* Ta(NH)I* → TaI* + NH* on the N-terminated ε-TaN(10-11) surface: RPBE//rev-vdW-DF2 (remark: the saddle has no imaginary mode on a rigid slab) forward activation barrier from the adsorbed reactant 0.95 eV
* the reaction CNCO* → CN* + CO* on Co(0001): rev-vdW-DF2 (remark: this method missed its lab check) forward activation barrier from the adsorbed reactant 0.41 eV
* reaction Al(Me-amd)(CH3)2* → Al(Me-amd)(CH3)* + CH3* on Al-terminated RuAl(100), Me-amd: N,N'-dimethylacetamidinate: r2SCAN+rVV10//rev-vdW-DF2 (remark: the same calculation in rev-vdW-DF2 missed its lab check) forward activation barrier from the adsorbed reactant 0.97 eV, Ea,app (from the gas-phase reactant) -0.94 eV
* breakdown of CH3N(CH)CH already adsorbed on iridium (111) into CH3NCH* and CH*: optB88-vdW//rev-vdW-DF2 (remark: the same calculation in rev-vdW-DF2 missed its lab check) forward activation barrier from the adsorbed reactant 0.96 eV
* the reaction CCHCHC* → CHCHC* + C* on Mo(321): r2SCAN+rVV10//rev-vdW-DF2 (remark: the same calculation in rev-vdW-DF2 missed its lab check) forward activation barrier from the adsorbed reactant 0.83 eV
* the reaction SiClN(CH3)2* → SiN(CH3)2* + Cl* on Si-terminated hexagonal MoSi2(10-11): optB88-vdW//rev-vdW-DF2 (remark: the same calculation in rev-vdW-DF2 missed its lab check) forward activation barrier from the adsorbed reactant 0.56 eV
* dissociation of adsorbed CHNH into adsorbed HCN and an adsorbed H atom on Si-terminated IrSi(011) (axes b < a < c): r2SCAN+rVV10//rev-vdW-DF2 (remark: the same calculation in rev-vdW-DF2 missed its lab check) forward activation barrier from the adsorbed reactant 1.74 eV
* reaction Ru(CH3C(CH2)CC(CH2)CH3)(EtCp)* → Ru(EtCp)* + CH3C(CH2)CC(CH2)CH3* on Ru(10-11): RPBE//rev-vdW-DF2 forward activation barrier from the adsorbed reactant 0.28 eV
* CH3C(O)CHC(CH2)O(a) → CH2C(O)CHC(CH2)O(a) + H(a) on the Rh(111) facet: optB88-vdW//rev-vdW-DF2 (remark: the same calculation in rev-vdW-DF2 missed its lab check) forward activation barrier from the adsorbed reactant 0.39 eV
* AlHCl2(a) → AlCl2(a) + H(a) on the Ni(111) facet: r2SCAN+rVV10//rev-vdW-DF2 (remark: the same calculation in rev-vdW-DF2 missed its lab check; the saddle is mainly another motion than the bond's breaking) forward activation barrier from the adsorbed reactant 0.16 eV, Ea,app (from the gas-phase reactant) -1.97 eV
* the reaction SiCl* → Cl* + Si* on Si-terminated C49-TiSi2(021) (axes a < c < b): optB88-vdW//rev-vdW-DF2 (remark: the same calculation in rev-vdW-DF2 missed its lab check) forward activation barrier from the adsorbed reactant 0.74 eV
* reaction Ru(CH3NC(CH3)NCH2)(Me-amd)(CO)2* → Ru(Me-amd)(CO)2* + CH3NC(CH3)NCH2* on Ru/Si-terminated CsCl-type RuSi(110), Me-amd: N,N'-dimethylacetamidinate: r2SCAN+rVV10//rev-vdW-DF2 (remark: the same calculation in rev-vdW-DF2 missed its lab check) forward activation barrier from the adsorbed reactant 1.01 eV
* dissociation of adsorbed SiCl3 into adsorbed SiCl2 and Cl on Ni/Si-terminated NiSi(010) (b < a < c setting): optB88-vdW//rev-vdW-DF2 (remark: the same calculation in rev-vdW-DF2 missed its lab check) forward activation barrier from the adsorbed reactant 0.17 eV
* splitting of chemisorbed CHCHCHCHCH into adsorbed CHCHCHCCH and a hydrogen adatom on Si-terminated NbSi2(10-12): optB88-vdW//rev-vdW-DF2 (remark: the same calculation in rev-vdW-DF2 missed its lab check) forward activation barrier from the adsorbed reactant 0.79 eV
* splitting of chemisorbed SiH2Cl2 into adsorbed SiH2Cl and a chlorine adatom on Si-terminated CoSi2(111): r2SCAN+rVV10//rev-vdW-DF2 (remark: the same calculation in rev-vdW-DF2 missed its lab check) forward activation barrier from the adsorbed reactant 0.86 eV, Ea,app (from the gas-phase reactant) 0.49 eV
* the reaction cyclo[CH(SiI2)CHCHCHCH]* → (Cp)* + SiI2* on Si-terminated TiSi(210) (axes b < c < a): RPBE//rev-vdW-DF2 (remark: close to its periodic image, so may depend on the cell's size; the saddle is mainly another motion than the bond's breaking; further bonds break past the saddle) forward activation barrier from the adsorbed reactant 0.07 eV
* dissociation of adsorbed CH3CH(CH3)NC(CH3)N into adsorbed CH3C(CH3)NC(CH3)N and H on the Co/Si-terminated CoSi(100) surface: optB88-vdW//rev-vdW-DF2 (remark: the same calculation in rev-vdW-DF2 missed its lab check) forward activation barrier from the adsorbed reactant 0.79 eV
* Ni(C2H4)Cl* fragmentation step giving NiCl* + C2H4* on a NiAl(110) slab with an Al/Ni mixed termination: RPBE//rev-vdW-DF2 (remark: only an estimate, as no saddle converged) forward activation barrier from the adsorbed reactant 0.87 eV
* loss of one I ligand from Al(CH3CH(CH2)CH3)I2* to form Al(CH3CH(CH2)CH3)I* and I* on Al3Ta(110) with Al termination: RPBE//rev-vdW-DF2 forward activation barrier from the adsorbed reactant 0.14 eV, Ea,app (from the gas-phase reactant) -0.83 eV
* reaction Co(tmeda)Cl2* → Co(CH3N(CH3)CH2CHN(CH3)CH3)Cl2* + H* on Al/Co-terminated CoAl(110), tmeda: tetramethylethylenediamine: optB88-vdW//rev-vdW-DF2 (remark: the same calculation in rev-vdW-DF2 missed its lab check) forward activation barrier from the adsorbed reactant 1.83 eV, Ea,app (from the gas-phase reactant) -0.21 eV
* reaction Ti(N(CH3)2)(NH3)(Cp)* → Ti(NH3)(Cp)* + N(CH3)2* on N/Ti-terminated TiN(100): r2SCAN+rVV10//rev-vdW-DF2 (remark: the same calculation in rev-vdW-DF2 missed its lab check; a lower path, on which other bonds change too, may exist) forward activation barrier from the adsorbed reactant 1.42 eV
* dissociation of adsorbed Rh(C2H4) into adsorbed Rh and adsorbed C2H4 on the mixed Al/Rh-terminated RhAl(110) surface: RPBE//rev-vdW-DF2 forward activation barrier from the adsorbed reactant 0.86 eV
* conversion of cyclo[CH2CH2CH2CH2CH]* to cyclo[CH2CH2CH2CHCH]* + H* over RhSi(011) (MnP prototype, Si-terminated, axes b < a < c): RPBE//rev-vdW-DF2 forward activation barrier from the adsorbed reactant 1.24 eV
* breakdown of surface-bound Al(N(CH3)2)(CH3)2 into Al(CH3)2 and N(CH3)2 adsorbates on the aluminum-terminated (110) face of γ-phase TiAl: RPBE//rev-vdW-DF2 (remark: further bonds break past the saddle) forward activation barrier from the adsorbed reactant 0.61 eV, Ea,app (from the gas-phase reactant) 0.02 eV
* the reaction Al(CH3)2(Cp)* → Al(CH3)2* + (Cp)* on Al/Sc-terminated Al3Sc(111): optB88-vdW//rev-vdW-DF2 (remark: the same calculation in rev-vdW-DF2 missed its lab check) forward activation barrier from the adsorbed reactant 0.16 eV, Ea,app (from the gas-phase reactant) -1.25 eV